Calculated properties

We ran HSE06 on AgInSiTe4 in I-4 and found that its calculated bandgap energy is 2.13 eV.